formula	symmetry	theory	result
La3P2Se	P-3m1	r²SCAN+rVV10	real permittivity ε′ at 633 nm 8.5; imaginary part of the relative permittivity at 633 nm 2.0
Pd6CeLa	P4/mmm	r2SCAN	mean Bader atomic volume of lanthanum 18.2 Å³; mean Bader atomic volume of cerium 17.0 Å³; mean Bader atomic volume of palladium 18.3 Å³
Y8Ga3Te4S	R-3m	r²SCAN+rVV10	maximum ρλ over the transport axes 64.6 ×10⁻¹⁶ Ω m²
Mo2VGe	P42/mmc	r2SCAN	absolute value of eQV_zz/h at the molybdenum nucleus 2.25 MHz; frequency of the uppermost Mo NQR line 0.645 MHz; main component Vzz of the EFG tensor at Ge -2.08 ×10²¹ V/m²; quadrupole asymmetry parameter for germanium 0.36; absolute value of eQV_zz/h at the germanium nucleus 9.85 MHz; frequency of the uppermost Ge NQR line 1.62 MHz